[RPBE] single Al atom adsorbed on Cu(110) at a biaxial strain of −1.5% (remark: not checked against measurements): hopping diffusion barrier in the easiest direction = 0.226 eV, hopping diffusion barrier in the second easiest direction = 1.017 eV, barrier for exchange with a surface atom = 0.156 eV
[r2SCAN+rVV10] single Au atom adsorbed on the Pt(111) surface at a biaxial tensile strain of 1.5% (remark: not checked against measurements; the slab's magnetism may be an artefact): hopping diffusion barrier in the easiest direction = 0.232 eV